| Crystal | Space group | Functional | Result |
|---|---|---|---|
| Cs4EuMg3F12 | R-3m, No. 166 | r²SCAN shifted to the HSE06 gap | refractive index at long wavelengths 1.48; electronic permittivity 2.20; refractive index at 589 nm 1.49; birefringence at long wavelengths 0.001; birefringence at 589 nm 0.000; Abbe number 60 |
| CaGa3 | P6_3/mmc, No. 194 | r2SCAN meta-GGA | states at the Fermi level per eV per atom of its element (Ca 3d) 0.50; states at the Fermi level per eV per atom of its element (Ga 4s) 0.055; states at the Fermi level per eV per atom of its element (Ga 4p) 0.45 |